trigonal Mg₂ZnO₃ [#164] by derived from HSE06, and from the study of self-trapping (r²SCAN, with the carrier's self-interaction removed), with any spin-orbit correction -> computed conduction band minimum relative to the small hole polaron level, with any spin-orbit correction to Eg 3.49 eV
rhombohedral Ca₃Au₄ [#148] by r2SCAN -> D_calc 9.30 g/cm3, signed distance to the hull of all other phases (positive above) 2 meV/atom, cohesive energy (E_coh) 3.67 eV atom⁻¹, Fermi-level density of states 0.37 per eV per atom